DFT results

At the GGA-PBE level, InGaP2 (Cm) shows a lattice constant a of 15.03 Å, a lattice parameter b of 4.039 Å and a c-axis length of 9.680 Å.
According to GGA-PBE, a boron atom occupying a silicon lattice site in sinoite (disilicon dinitride oxide) (1 in 12) has a lattice constant a of 8.894 Å, a lattice parameter b of 5.491 Å, a c-axis length of 4.861 Å, a mean dopant-site bond length (CN = 4) of 1.563 Å and a relative change in mean atomic volume of -2.518 %.
At the GGA-PBEsol level, a chlorine atom occupying a selenium lattice site in Sn2SSe (R-3m, no. 166) (14.3% Cl) shows a lattice constant a of 4.151 Å, a c-axis length of 20.51 Å, a mean dopant-site bond length (CN = 6) of 3.068 Å and a relative change in mean atomic volume of 2.054 %.
At the GGA-PBEsol level, VCr (Pm-3m, no. 221) shows a lattice constant a of 2.877 Å.
According to GGA-PBE, a lead atom occupying an antimony lattice site in A15 Ti3Sb (1 in 8) has a lattice constant a of 5.229 Å, a mean dopant-site bond length (CN = 12) of 2.974 Å and a relative change in mean atomic volume of 0.617 %.
According to r2SCAN+D3(BJ), lithium hydroxide (P4/nmm, no. 129) has a lattice constant a of 3.486 Å, a density of 1.590 g/cm³, a mean NN distance of 1.285 Å and a mean interlayer d-spacing of 4.115 Å. As measured, it has a = 3.557, c = 4.349 Å (tetragonal) and a density of 1.46 g/cm³.
At the PBE+D3(BJ) level, P substituting for S (site 3 of 5) in Hf3ZrS5Se3 (Pm) (1 in 10) shows a lattice constant a of 6.323 Å, a lattice parameter b of 3.654 Å, a c-axis length of 11.64 Å, a mean dopant-site bond length (CN = 3) of 2.542 Å and a relative change in mean atomic volume of -1.261 %.
According to GGA-PBEsol, an arsenic atom occupying a silicon lattice site in tetragonal diplatinum silicide (1 in 8) has a lattice constant a of 3.917 Å, a c-axis length of 6.071 Å, a mean dopant-site bond length (CN = 8) of 2.530 Å and a relative change in mean atomic volume of 1.454 %.